Computed values

[DFT (r2SCAN)] VMo2P in I-42m, No. 121: heat of formation = -0.5 eV per atom
[HSE06+D3] C4H8O2N4 in P-1, No. 2: heat of formation = -0.4 eV per atom
[DFT (r2SCAN)] YbHCl in P4/nmm, No. 129: heat of formation = -1.7 eV per atom
[DFT (r2SCAN)] LiTaO2 in P63/mmc, No. 194: heat of formation = -2.5 eV per atom
[DFT (r2SCAN)] KBCH6 in R3m, No. 160: heat of formation = -0.3 eV per atom
[r²SCAN+rVV10] GeAsSe in C2/m, No. 12: heat of formation = -0.1 eV per atom
[DFT (PBEsol)] Mg2PdPt in I4/mmm: heat of formation = -0.8 eV per atom
[DFT (r2SCAN)] LiBa4Nb3O12 in R3m, No. 160: heat of formation = -3.1 eV per atom